Hf5NbC6 in #12 by PET-MAD-S 1.6 (machine-learned potential) (remark: without LO-TO splitting) → highest zone-center phonon frequency 674 cm-1
Sn2SiGe3 in #8 by PET-OMat-S (machine-learned potential) (remark: without LO-TO splitting) → highest zone-center phonon frequency 357 cm-1
Ti2CoCu in #11 by PET-OMat-S (machine-learned potential) (remark: without LO-TO splitting) → highest zone-center phonon frequency 302 cm-1
ZrSnS2Se2 in #6 by MACE-MPA-0+D3(BJ) (machine-learned potential) (remark: without LO-TO splitting) → highest zone-center phonon frequency 305 cm-1